DFT results

formula  case  method  remark  result
bare TiN(100)  reaction MoCl5 → MoCl4* + Cl* at a full inhibitor layer of butanethiol (bound by BuSH → C4H9S* + ½ H2; 5.6 per nm²), less one molecule per cell,, 1.78 nm² cell  r²SCAN+rVV10  other bonds change too; the inhibitors move aside, over an unknown barrier; the reference layer relaxed to a lower form  Bader charge on the reacting Ti atom in the transition state 1.96 e; Bader charge on the reacting Mo atom in the transition state 1.24 e; Bader charge on the reacting Cl atom in the transition state -0.62 e
bare C54-TiSi2(001)  reaction SiMe2(NMe2)2 → C6H17N2Si* + H* (by C-H scission; SiMe2(NMe2)2 = bis(dimethylamino)dimethylsilane), 1.57 nm² cell  r²SCAN+rVV10  the slab has a lower form  Bader charge on the reacting Ti atom in the transition state 1.39 e; Bader charge on the reacting C atom in the transition state 0.10 e; Bader charge on the reacting H atom in the transition state -0.21 e
β-Si3N4(0001) with 6.0 NH2 and 6.0 NH per nm²  etch step (*N)2(*NH)TiF + H2O(g) → (*N)2TiF(OH)···*NH2 (H2O adding across the Ti-N back bond (to *NH); Ti in place of the reacting Si atom), 1.50 nm² cell  r²SCAN+rVV10  charges from the smooth valence density  Bader charge on the reacting Ti in the TS 2.19 e; Bader charge on the reacting N in the TS -1.76 e; Bader charge on the reacting O in the TS -1.30 e; Bader charge on the reacting H in the TS 0.58 e
amorphous TiO2 surface bearing 4.1 OH groups per nm²  reaction MoCl5 → MoCl4* + Cl* at a full inhibitor layer of acetic acid (bound by AcOH + OH* → C2H3O2* + H2O; 4.1 per nm²), 1.46 nm² cell  r²SCAN+rVV10  one patch of a glass that a learned potential made  Bader charge on the reacting Ti atom in the transition state 2.25 e; Bader charge on the reacting O atom in the transition state -1.00 e; Bader charge on the reacting Mo atom in the transition state 2.23 e; Bader charge on the reacting Cl atom in the transition state -0.57 e
amorphous SiO2 surface bearing 4.1 OH groups per nm²  reaction O-H* + Ti(NMe2)4 → O-Ti(NMe2)3* + HNMe2 (Ti(NMe2)4 = tetrakis(dimethylamido)titanium), 1.45 nm² cell  r²SCAN+rVV10  an unconfirmed saddle; one patch of a glass that a learned potential made; the saddle may be that of another motion; the slab has a lower form  Bader charge on the reacting Ti atom in the transition state 2.07 e; Bader charge on the reacting N atom in the transition state -1.18 e
amorphous HfO2 with 6.7 OH groups per square nanometer  reaction O-H* + Ti(OiPr)4 → O-Ti(OiPr)3* + iPrOH (first ligand exchange), 1.19 nm² cell  r²SCAN+rVV10  crowded by its periodic images; one patch of a glass that a learned potential made  Bader charge on the reacting Ti atom in the transition state 2.32 e